Task: estimate the r2SCAN+SOC result for HgRhSi<sub>2</sub> [No. 129].
Answer: density of states within about 0.2 eV of the Fermi energy 0.286 states/eV per atom

Task: estimate the HSE result for Ag2TeS [Cmc21].
Answer: density of states within about 0.2 eV of the Fermi energy 0.055 states/eV per atom

Q: What does rVV10 give for rhenium(VI) fluoride [No. 148] (at the lattice parameters of MnF<sub>6</sub>)?
A: The density of states within about 0.2 eV of the Fermi energy is 0.948 states/eV per atom, the spin polarisation near the Fermi level is 99.93 % and the largest single-site spin moment (m<sub>max</sub>) is 0.543 Bohr magnetons.

Q: What does GGA-PBEsol give for ZrTaCoSi<sub>2</sub> [No. 119]?
A: The density of states within about 0.2 eV of the Fermi energy is 0.716 states/eV per atom, the spin polarisation near the Fermi level is -1.39 % and the largest single-site spin moment (m<sub>max</sub>) is 1.030 Bohr magnetons.